Simulation summary

## hydroxylated monoclinic HfO2(001) surface (7.6 bridging OH/nm²), surface Hf atom (bonded to 6 O, and to P of the adsorbate; 1.1 Å below the adsorbate-free surface's top heavy atom) beside intact adsorbed PH3, θ = 0.95 nm⁻²
HSE06 ΔSCF on r²SCAN+rVV10 geometries results
remark: its lab check passed, but had no case like this; its calibration, in a metal, may not carry over; less sure for a transition metal in a compound
Hf 4f7/2 core ionization energy (relative to the vacuum level of the surface with no adsorbate, calibrated using one experimental peak): 21.35 eV